| crystal | space group | system | functional | remark | result |
|---|---|---|---|---|---|
| AsS2 | #4 | Si_S center (site 1 of 8), 1 of 16 replaced | PET-OMat-S+D3(BJ) (machine-learned potential) | - | ΔE_sub 2.0 eV |
| Al8C3N4 | #166 | Cl_C center (4-fold site), 1 of 12 replaced | DFT (LDA) | - | DOS within ~0.4 eV of EF 0.099 states/eV per atom |
| intermetallic RhSn4(110) | #68 | 5.5 Å thick | DFT-PBEsol | - | E_vac − EF 4.4 eV |
| intermetallic Pd4Au3(110) | #71 | 11.4 Å thick | BEEF-vdW | - | DOS within ~0.2 eV of EF 1.294 states/eV per atom |
| intermetallic Pt2NiAgAl6(11-20) | #156 | 6.3 Å thick | DFT-HSE06 | - | E_vac − EF 4.7 eV |
| intermetallic CoNi2Zn(10-10) | #166 | 5.8 Å thick | DFT (LDA) | - | DOS within ~0.2 eV of EF 1.213 states/eV per atom; near-EF spin polarization -59.82 %; maximum spin magnetic moment on a single atom 1.805 μB |
| intermetallic CoPt3Ni3(11-20) | #160 | 6.6 Å thick | DFT-r2SCAN | - | E_vac − EF 4.8 eV |
| intermetallic Mn2Fe3 | #12 | - | DFT-PBEsol | - | DOS within ~0.4 eV of EF 1.536 states/eV per atom; near-EF spin polarization -0.01 %; maximum spin magnetic moment on a single atom 0.817 μB |
| calcium tin oxide Ca2SnO4 | #55 | Mn_Sn center, 1 of 8 replaced | AM05 | - | net spin magnetization integrated over the cell 3 μB; maximum spin magnetic moment on a single atom 2.736 μB |
| tantalum silicide TaSi2 | #153 | La_Ta center, 1 of 9 replaced | DFT-r2SCAN | - | unit-cell edge length a 4.852 Å; length of lattice vector c 6.711 Å; average distance from the impurity site to the 10 nearest atoms 2.875 Å; volume change per atom 5.456 % |
| monoclinic wolframite-type CuWO4(010) | #13 | 11.0 Å thick | HSEsol | not the ground state | electron affinity χ 6.5 eV |
| Ca4BiTe2I | #139 | Si_Bi center, 1 of 4 replaced | DFT-PBEsol | doubtful | ΔE_sub 2.0 eV |